DFT results

- La3ScS6 (space group #58): r2SCAN meta-GGA conduction-band effective mass along c 0.40 m₀, effective mass of electrons along the crystallographic b axis 0.68 m₀, effective electron mass in the a direction 0.71 m₀